When the (001) face of NiScMg (space group No. 63) (slab thickness = 5.7 Å) is calculated with HSEsol, the work function is 3.71 eV.